Simulation summary

r²SCAN run on CoUS3 (Pnma) finished: calculated whole band gap of the insulating spin = 1.51 eV
r²SCAN run on rhombohedral AmO4Yb (R-3m, #166) finished: calculated whole band gap of the insulating spin = 3.26 eV
r²SCAN run on trigonal AgCl6NaRh (P-31c, #163) finished: calculated whole band gap of the insulating spin = 1.77 eV
r²SCAN+U run on NdCu3Ru4O12 (Im-3) (remark: 4f levels left out) finished: calculated whole band gap of the insulating spin = 0.82 eV
r²SCAN+U run on monoclinic Ni3O16P4Sb (Pm, #6) finished: calculated whole band gap of the insulating spin = 1.96 eV
r²SCAN run on rhombohedral CsO8P2Tc (R-3, #148) finished: calculated whole band gap of the insulating spin = 2.26 eV
r²SCAN run on trigonal BaO6PdSb (P312, #149) finished: calculated whole band gap of the insulating spin = 2.23 eV
r²SCAN run on trigonal CaCu2F9Rb3 (P-3m1, #164) finished: calculated whole band gap of the insulating spin = 5.33 eV
r²SCAN+U run on trigonal BiCo2O6 (P-31m, #162) finished: calculated whole band gap of the insulating spin = 0.37 eV
r²SCAN run on CdMnPtO6 (P-31c) finished: calculated whole band gap of the insulating spin = 2.14 eV
r²SCAN run on tetragonal O5Pu2Se2Ti2 (I4/mmm, #139) finished: calculated whole band gap of the insulating spin = 0.99 eV
r²SCAN run on CoS2 (Pnnm) finished: calculated whole band gap of the insulating spin = 1.86 eV